DFT results

When MgCp2 adsorbed on α-quartz SiO2(0001) with 9.7 geminal silanols per nm² (coverage 0.70 per nm², intact) is calculated with ωB97M-V//r2SCAN+rVV10 (remark: the same calculation in r2SCAN+rVV10 missed its lab check), the adsorbate binding energy Eb (more negative = stronger binding) is -0.55 eV. We ran r2SCAN on a Ga atom (bonded to 4 O; 3.35 Å from the defect) at an O vacancy holding two H (charge 0; as two H on metals; the missing O was bonded to 2 In and 2 Zn; nearest metals Zn at 2.1 Å, In at 2.2 Å, Zn at 2.6 Å, In at 3.2 Å and Ga at 3.4 Å) in a-InGaZnO4 (low density, 5.24 g/cc) (remark: not checked against measurements; a learned potential made the glass; includes a lasting rearrangement of the glass; with the core hole its sign may differ) and found that its initial-state Ga 1s binding energy relative to the average for gallium in the defect-free film is 0.26 eV and its Ga 1s binding energy shift in the initial-state approximation, relative to the same atom without the defect is 0.25 eV.